First-principles data

Compound	Symmetry	Case	Functional	Result
Ga4V2Ca	I4/mmm, no. 139	-	HSE06	lowest optical phonon at the zone centre (negative if imaginary) 122.0 cm⁻¹
Sr2ScTaO6	P4/mmm	-	HSE06	lowest optical phonon at the zone centre (negative if imaginary) -135.6 cm⁻¹
RhSrO6I	P312, no. 149	-	MACE-MPA-0+D3(BJ) (machine-learned potential)	lowest optical phonon at the zone centre (negative if imaginary) 118.8 cm⁻¹
TiNiCuAl	F-43m	at 4 GPa	HSE06	lowest optical phonon at the zone centre (negative if imaginary) 140.4 cm⁻¹
PtNa2S2	Immm, no. 71	-	PET-OMAD-S (machine-learned potential)	lowest optical phonon at the zone centre (negative if imaginary) 85.44 cm⁻¹
RhVNb2	P4/mmm, no. 123	-	PET-OMat-S (machine-learned potential)	lowest optical phonon at the zone centre (negative if imaginary) 129.0 cm⁻¹
RhBaO6I	P312, no. 149	+6.75% shear strain between [11-20] and [0001]	r2SCAN	lowest optical phonon at the zone centre (negative if imaginary) 58.67 cm⁻¹; mean electronic relative permittivity 4.324; long-wavelength refractive index (mean over directions) 2.079
RhAg2CsF6	R-3, no. 148	-	PET-MAD-S 1.6+D3(BJ) (machine-learned potential)	lowest optical phonon at the zone centre (negative if imaginary) 33.02 cm⁻¹